r2SCAN gives Al3Pt2Ru (space group P4/mmm) a field gradient Vzz (Pt) of -14.3 ×10²¹ V/m² and a field gradient's asymmetry (Pt) of 0.00.

r2SCAN predicts that Hf2Pd3Pt (space group P4mm) has a field gradient Vzz (Pt) of -26.4 ×10²¹ V/m² and a field gradient's asymmetry (Pt) of 0.00.

r2SCAN predicts that CrNi2Ir (space group P4/mmm) has a field gradient Vzz (Ir) of -6.24 ×10²¹ V/m², a field gradient's asymmetry (Ir) of 0.00, a quadrupole coupling size (Ir) of 123 MHz and a highest NQR line (Ir) of 61.6 MHz.

r2SCAN gives AlIrMg2 (space group P6_3/mmc) a field gradient Vzz (Ir) of -8.74 ×10²¹ V/m² and a field gradient's asymmetry (Ir) of 0.00.

r2SCAN gives Pd5PtZn4 (space group P4/mmm) a field gradient Vzz (Pt) of -6.74 ×10²¹ V/m² and a field gradient's asymmetry (Pt) of 0.00.

r2SCAN gives AuC3Y6 (space group P2_1/m) a field gradient Vzz (Au) of -38.6 ×10²¹ V/m², a field gradient's asymmetry (Au) of 0.64, a quadrupole coupling size (Au) of 510 MHz and a highest NQR line (Au) of 272 MHz.

r2SCAN gives Au6Pd2Pt (space group C2/m) a field gradient Vzz (Pt) of -0.59 ×10²¹ V/m² and a field gradient's asymmetry (Pt) of 0.74.

r2SCAN predicts that AgGaIrLa2 (space group P2_1/m) has a field gradient Vzz (Ir) of 29.4 ×10²¹ V/m², a field gradient's asymmetry (Ir) of 0.81, a quadrupole coupling size (Ir) of 579 MHz and a highest NQR line (Ir) of 320 MHz.

r2SCAN predicts that AlGa2LaPt (space group Imm2) has a field gradient Vzz (Pt) of 4.39 ×10²¹ V/m² and a field gradient's asymmetry (Pt) of 0.03.

r2SCAN gives K2Pr2IrO7 (space group R-3c) a field gradient Vzz (Ir) of 5.42 ×10²¹ V/m² and a field gradient's asymmetry (Ir) of 0.03.

r2SCAN+rVV10 predicts that BaYAuSe3 (space group Cmcm) has a field gradient Vzz (Au) of -8.34 ×10²¹ V/m², a field gradient's asymmetry (Au) of 0.92, a quadrupole coupling size (Au) of 110 MHz and a highest NQR line (Au) of 62.5 MHz.

r2SCAN gives GaInPt (space group Pnma) a field gradient Vzz (Pt) of -4.64 ×10²¹ V/m² and a field gradient's asymmetry (Pt) of 0.95.

r2SCAN predicts that HfPtZn11 (space group C2/m) has a field gradient Vzz (Hf) of 3.99 ×10²¹ V/m², a field gradient's asymmetry (Hf) of 0.96, a quadrupole coupling size (Hf) of 325 MHz, a field gradient Vzz (Pt) of -3.92 ×10²¹ V/m² and a field gradient's asymmetry (Pt) of 0.48.

r2SCAN predicts that Ca2Pd3Au4 (space group Fmmm) has a field gradient Vzz (Au) of -17.8 ×10²¹ V/m² and a field gradient's asymmetry (Au) of 0.53.

r2SCAN predicts that Ir2S3 (space group R-3c) has a field gradient Vzz (Ir) of 3.48 ×10²¹ V/m², a field gradient's asymmetry (Ir) of 0.00, a quadrupole coupling size (Ir) of 68.6 MHz and a highest NQR line (Ir) of 34.3 MHz.

r2SCAN gives Ti6IrN4 (space group Cmcm) a field gradient Vzz (Ir) of 21.4 ×10²¹ V/m², a field gradient's asymmetry (Ir) of 0.89, a quadrupole coupling size (Ir) of 422 MHz and a highest NQR line (Ir) of 237 MHz.

r2SCAN gives IrLaSn3 (space group Pmn2_1) a field gradient Vzz (Ir) of -7.80 ×10²¹ V/m² and a field gradient's asymmetry (Ir) of 0.78.

r2SCAN gives AuP2O6 (space group C2/c) a field gradient Vzz (Au) of 14.7 ×10²¹ V/m², a field gradient's asymmetry (Au) of 0.10, a quadrupole coupling size (Au) of 195 MHz and a highest NQR line (Au) of 97.7 MHz.

r2SCAN predicts that Fe2NiIr (space group I4/mmm) has a field gradient Vzz (Ir) of -0.57 ×10²¹ V/m², a field gradient's asymmetry (Ir) of 0.00, a quadrupole coupling size (Ir) of 11.3 MHz and a highest NQR line (Ir) of 5.64 MHz.

r2SCAN gives AuInPt2 (space group P4/mmm) a field gradient Vzz (Pt) of -14.0 ×10²¹ V/m², a field gradient's asymmetry (Pt) of 0.45, a field gradient Vzz (Au) of -14.7 ×10²¹ V/m², a field gradient's asymmetry (Au) of 0.00, a quadrupole coupling size (Au) of 195 MHz and a highest NQR line (Au) of 97.4 MHz.

r2SCAN predicts that NbPdPtRh (space group I-4m2) has a field gradient Vzz (Pt) of 6.13 ×10²¹ V/m² and a field gradient's asymmetry (Pt) of 0.00.

r2SCAN gives Ir3Pt3Zr10 (space group P-62m) a field gradient Vzz (Ir) of 2.07 ×10²¹ V/m², a field gradient's asymmetry (Ir) of 0.19, a quadrupole coupling size (Ir) of 40.9 MHz, a highest NQR line (Ir) of 20.6 MHz, a field gradient Vzz (Pt) of 4.37 ×10²¹ V/m² and a field gradient's asymmetry (Pt) of 0.02.

r2SCAN predicts that AgAuMg4Pt2 (space group R-3m) has a field gradient Vzz (Au) of -0.12 ×10²¹ V/m², a field gradient's asymmetry (Au) of 0.00, a quadrupole coupling size (Au) of 1.53 MHz and a highest NQR line (Au) of 0.764 MHz.

r2SCAN gives Fe2Pt2Rh3 (space group Cmmm) a field gradient Vzz (Pt) of 6.46 ×10²¹ V/m² and a field gradient's asymmetry (Pt) of 0.99.

r2SCAN predicts that Au2Ca2Hg3 (space group Cmmm) has a field gradient Vzz (Au) of 26.4 ×10²¹ V/m² and a field gradient's asymmetry (Au) of 0.36.

r2SCAN+rVV10 predicts that K3AuTe (space group Cmcm) has a field gradient Vzz (Au) of 1.73 ×10²¹ V/m², a field gradient's asymmetry (Au) of 0.12, a quadrupole coupling size (Au) of 22.9 MHz and a highest NQR line (Au) of 11.5 MHz.

r2SCAN predicts that NbRhIrIn (space group I-4m2) has a field gradient Vzz (Ir) of -6.13 ×10²¹ V/m², a field gradient's asymmetry (Ir) of 0.00, a quadrupole coupling size (Ir) of 121 MHz and a highest NQR line (Ir) of 60.4 MHz.

r2SCAN gives F8HgLaNa2 (space group P-1) a field gradient Vzz (Hg) of -11.5 ×10²¹ V/m², a field gradient's asymmetry (Hg) of 0.54, a quadrupole coupling size (Hg) of 108 MHz and a highest NQR line (Hg) of 56.3 MHz.

r2SCAN gives MgPtSi (space group Pnma) a field gradient Vzz (Pt) of 23.1 ×10²¹ V/m² and a field gradient's asymmetry (Pt) of 0.29.

r2SCAN predicts that Al2IrRh (space group P4/mmm) has a field gradient Vzz (Ir) of -2.01 ×10²¹ V/m², a field gradient's asymmetry (Ir) of 0.00, a quadrupole coupling size (Ir) of 39.6 MHz and a highest NQR line (Ir) of 19.8 MHz.

r2SCAN+rVV10 gives AuBr3Tl (space group Cmc2_1) a field gradient Vzz (Au) of -21.4 ×10²¹ V/m², a field gradient's asymmetry (Au) of 0.01, a quadrupole coupling size (Au) of 283 MHz and a highest NQR line (Au) of 141 MHz.

r2SCAN predicts that Al4La3Pt2 (space group C2/m) has a field gradient Vzz (Pt) of -15.7 ×10²¹ V/m² and a field gradient's asymmetry (Pt) of 0.69.